Fm-3m BaSe(100) on Pm-3m BaSnO3(100) by r2SCAN+rVV10 → work of separation (WoS) 0.769 J/m², minimum interfacial distance 2.66 angstrom, dipole-induced potential shift at the interface -0.513 eV
tetragonal InGaP2 (112) [zincblende (110)]/tetragonal ScVO4 (101) junction by r2SCAN+rVV10 → work of separation (WoS) 0.536 J/m², minimum interfacial distance 2.11 angstrom, dipole-induced potential shift at the interface 1.23 eV
Ag(001) on ZrO2(101) (tetragonal zirconia structure) by r2SCAN+rVV10 (remark: this method failed a lab check: a work of adhesion's change between two substrates) → interfacial cleavage energy 0.720 J/m², min(W_sep, 2γ_metal) 0.722 J/m², contact angle (CA) 116 deg [lab value: Ag on ZrO2: work of adhesion = 0.43 J/m² (liquid metal)]
hexagonal NiSb (10-10)/trigonal Mg3Nb6O11 (11-20) junction by r2SCAN+rVV10 (remark: this method failed a lab check: work of separation) → work of separation (WoS) 1.24 J/m²
orthorhombic Ag2BaSnS4 (001)/orthorhombic Ca2Sn (100) junction by r2SCAN+rVV10 → work of separation (WoS) 1.16 J/m², minimum interfacial distance 2.60 angstrom, dipole-induced potential shift at the interface 2.44 eV
cubic LaRu2 (111)/orthorhombic W2C (010) junction by r2SCAN+rVV10 → work of separation (WoS) 4.01 J/m², minimum interfacial distance 2.02 angstrom
tetragonal Ca4P2O (110)/monoclinic GdNbO4 (22-1) junction, coincidence cell 2 by r2SCAN+rVV10 → work of separation (WoS) 0.730 J/m², minimum interfacial distance 2.28 angstrom, dipole-induced potential shift at the interface -1.09 eV
cubic V (110)/orthorhombic Cu2CdGeS4 (010) junction by r2SCAN+rVV10 (remark: this method failed a lab check: work of separation) → work of separation (WoS) 2.97 J/m²
hexagonal NbSi2 (0001)/orthorhombic In4Se3 (010) junction by r2SCAN+rVV10 (remark: this method failed a lab check: work of separation) → work of separation (WoS) 0.692 J/m²
hexagonal CrSb (0001)/rhombohedral Al2O3 (0001) junction by r2SCAN+rVV10 (remark: this method failed a lab check: work of separation) → work of separation (WoS) 1.53 J/m²
Im-3m Li(100) on Pnma Cr3C(011) by r2SCAN+rVV10 → work of separation (WoS) 2.57 J/m², minimum interfacial distance 2.03 angstrom, contact potential difference Φ(film) − Φ(substrate) -1.70 eV
rhombohedral PtTe (0001)/hexagonal ZrB2 (11-20) junction by r2SCAN+rVV10 → work of separation (WoS) 1.85 J/m², minimum interfacial distance 2.27 angstrom, contact potential difference Φ(film) − Φ(substrate) 0.784 eV
P-3m1 Mg3Sb2(0001) on R-3m YOF(01-12), fit 2 by r2SCAN+rVV10 → work of separation (WoS) 0.966 J/m², minimum interfacial distance 2.00 angstrom, dipole-induced potential shift at the interface -0.0254 eV
orthorhombic BaZnF4 (010)/cubic BaSnO3 (100) junction, coincidence cell 3 by r2SCAN+rVV10 → work of separation (WoS) 1.17 J/m², minimum interfacial distance 2.09 angstrom, dipole-induced potential shift at the interface 0.755 eV
hexagonal Cr2AlC (0001)/monoclinic LuTaO4 (010) junction by r2SCAN+rVV10 (remark: this method failed a lab check: work of separation) → work of separation (WoS) 1.71 J/m²
cubic Li (110)/orthorhombic Y3Ge5 (001) junction by r2SCAN+rVV10 → work of separation (WoS) 2.03 J/m², minimum interfacial distance 2.51 angstrom, contact potential difference Φ(film) − Φ(substrate) -1.08 eV